compound  system  functional  remark  effective coordination number of Ga  d_mean(Ga), bond length [Å]  effective coordination number of Zr  d_mean(Zr), bond length [Å]  effective coordination number of O  d_mean(O), bond length [Å]
Ga-doped polar orthorhombic ZrO2 (Pca2₁) with Ga on 6.25% of cation sites and charge-compensating vacancies on 1.56% of O sites  clamped to the polar phase's (111) plane at -1% biaxial strain, in its own lowest orientation, one quasi-random Zr30Ga2O63 cell  r2SCAN+rVV10  the best-oriented polar phase is strongly distorted  4.3  1.908  6.5  2.133  3.2  2.119